Simulation summary

clean NiAl(110), surface Al atom (bonded to 6 Ni and 4 Al, and to Cl of the adsorbate; level with the adsorbate-free surface's top heavy atom) beside adsorbed atomic Cl, 1.08 nm⁻² coverage
functional: r2SCAN+rVV10
minimum Al–Ni bond length: 2.41 Å
d_max(Al–Ni): 2.61 Å
length of the shortest aluminum–aluminum bond: 2.84 Å
longest Al–Al bond: 3.00 Å
interatomic distance of the Al-Cl bond (substrate to adsorbate): 2.31 Å